DFT results

1. Mg₂CdO₃ (P3̄m1, #164): DFT-r2SCAN ρ 5.49 g/cc, ΔE vs. competing phases 53 meV/atom, cohesive energy (E_coh) 4.52 eV atom⁻¹
2. NaZn₄As₃ (R3̄m, #166): DFT-r2SCAN E_f -0.36 eV atom⁻¹
3. Mn₂Pd₇Sn₃ (P3̄m1, #164), (112̄0)-oriented surface: DFT-r2SCAN work function 4.54 eV
4. ThPt₄Ga₆ (P6̄m2, #187): DFT-r2SCAN volume per atom 17.1 Å3/atom
5. Ba₂Cu(AsO₄)₂ (C2/m, #12): DFT-HSE06 maximum magnetic moment on an individual atom 0.75 Bohr magnetons, magnetic polarization J 0.00 T, min(E_non-FM) − EFM -7 meV per magnetic atom
6. stannite Cu₂CdSnSe₄, face: (0 0 1): a learned potential, on slabs that it relaxed and DFT didn't weighted surface energy ⟨γ⟩ from the Wulff construction (slabs optimised with an ML potential, not with DFT) 0.54 J m⁻², fractional contribution of the dominant facet family to the Wulff surface area, using MLFF-relaxed rather than DFT-relaxed slabs 34 %, equilibrium morphology flatness from MLFF-optimised slabs without DFT re-optimisation 1.6, equilibrium crystal shape (ECS) elongation from MLFF-relaxed slabs without DFT relaxation 1, ECS sphericity from MLFF-relaxed slabs without DFT relaxation 0.91, relative area of the {001} form in the equilibrium morphology (slabs optimised with a machine-learning force field, not by DFT) 34.3 %
7. PrSi₂ (I4₁/amd, #141): DFT-r2SCAN modulus of rigidity 33 GPa, tensile modulus 88 GPa
8. Cu₂HgGeTe₂S₂ (C2, #5), (001)-oriented surface: r2SCAN+rVV10 surface energy per unit area 0.49 J m⁻²
9. Ca₂Cu₃O₅ (Cmmm, #65), (001)-oriented surface: r2SCAN+rVV10 surface energy per unit area 1.22 J m⁻²
10. Ta8Nb3W2 (P-1), (210) surface: DFT-r2SCAN work function 4.76 eV
11. Y₃NiPt (P2₁/m, #11): DFT-r2SCAN E_f -0.70 eV atom⁻¹
12. NaBa₁₇Cr₁₂S₃₆ (C2, #5): DFT-HSE06 calculated Eg 0.00 eV
13. Cd₂ZnSe₂S (Cmc2₁, #36): r2SCAN+rVV10 modulus of rigidity 19 GPa, tensile modulus 52 GPa
14. DyNbO₄ (C2/c, #15): DFT-r2SCAN volume per atom 12.3 Å3/atom
15. orthorhombic BiSbSe₃: r2SCAN+rVV10 volume per atom 28.0 Å3/atom
16. ordered In₀.₁₂₅Ga₀.₈₇₅Sb (F4̄3m, #216), interstitial Ni atom: the study of a defect (r2SCAN+rVV10, against HSE06's band edges) defect formation enthalpy at mid-gap EF under the growth conditions most favourable to the defect 1.90 eV, interstitial formation energy at mid-gap (elemental reference) 1.36 eV
17. Ru4ZnP2 (Pnma): DFT-r2SCAN modulus of rigidity 95 GPa, tensile modulus 253 GPa
18. Pt2Mo-type MoNi₂ (Immm, #71): DFT-r2SCAN net magnetization 0.00 μB/atom
19. TaBe₁₂ (I4/mmm, #139), (101)-oriented surface: DFT-r2SCAN (remark: on the first side of (101), next to Be and Ta) energy barrier for H₂ dissociation from the molecularly adsorbed state (r²SCAN) 0.02 eV, H₂ dissociated-state energy with the fragments next to each other (r2SCAN meta-GGA) -1.27 eV, ETS(H₂ dissociation, r²SCAN) -0.80 eV
20. Gd₃(BO₃)₂(OH)₃ (Cc, #9): DFT-HSE06 calculated min. direct gap 7.12 eV, calculated Eg^SOC 6.88 eV
21. Zr₄Rh₂N (Fd3̄m, #227), (110)-oriented surface: DFT-r2SCAN surface energy per unit area 2.07 J m⁻²
22. GdHO (F4̄3m, #216): DFT-r2SCAN net magnetization 0.00 μB/atom
23. CdInPS (R3m, #160), donors: 5, acceptors: 5, bias: 0.3: Kwant, on bands from HSE06 with spin-orbit coupling tunnelling current at a reverse bias of 0.3 V 4.1 log₁₀ of A/cm², zero-bias tunnelling resistance-area product R0A -3.9 log₁₀ of Ω cm², forward-bias peak tunneling current 2.3 log₁₀ of A/cm²
24. Al₂(CN₂)₃ (R3̄c, #167), (101̄0)-oriented surface: r2SCAN+rVV10 surface energy per unit area 0.83 J m⁻²
25. Cu₂₃VO₂₄ (P1̄, #2): r2SCAN+U maximum magnetic moment on an individual atom 0.93 Bohr magnetons, magnetic polarization J 0.05 T, min(E_non-FM) − EFM -37.9 meV per magnetic atom
26. CaYO(BO₃) (Pnma, #62): DFT-r2SCAN volume per atom 12.8 Å3/atom
27. GePN₃ (P2₁, #4), (100)-oriented surface: band alignment in G0W0 (on r2SCAN's bands) (remark: about 1.4 eV less on a face of like energy) IP (G0W0, most stable surface) 9.73 eV, EA (G0W0) 3.68 eV
28. Tl₃HoSe₃ (P2₁/m, #11): r2SCAN+rVV10 ρ 7.77 g/cc, ΔE vs. competing phases 7 meV/atom
29. orthorhombic Cr2Mo3O12 (Pbcn): r2SCAN+U E_f -2.06 eV atom⁻¹
30. InVO4 (I41/amd): DD-RSH-CAM with spin-orbit coupling calculated Eg 5.59 eV
31. Ba3Pt8Tl (R3m): DFT-PBEsol volume per atom 20.0 Å3/atom
32. La₃Pt₄In₇ (C2/m, #12), (112)-oriented surface: DFT-r2SCAN (remark: on (112), with the saddle 0.42 eV below the gas) Ea(H₂O(g) dissociative adsorption, r2SCAN) 0.00 eV